DFT results

| Compound | Symmetry | Case | experimental value | Functional | Result |
|---|---|---|---|---|---|
| wurtzite AlP | P63mc | -1% biaxial strain in the (0001) plane | unstrained AlP (cubic, F-43m): density 2.4 g/cm³ (300 K) | r²SCAN | lattice constant a 3.823 Å; lattice constant c 6.376 Å; density 2.385 g/cm³; mean distance to the nearest neighbour 2.353 Å; shortest distance from Al to its first shell of neighbours 2.353 Å; longest distance from Al to its first shell of neighbours 2.374 Å |
| Rb2TaCl6 | Fm-3m | - | - | r²SCAN | volume 28.3 Å³/atom |
| MgSnF6 | Fm-3m | - | - | PET-MAD-S 1.6 (machine-learned potential) | bulk modulus 81 GPa |
| L12 Ni3Ge | - | - | - | HLE17 | density of states within about 0.2 eV of the Fermi level 0.575 states/eV per atom; mean Fermi velocity 1.492 10⁵ m/s |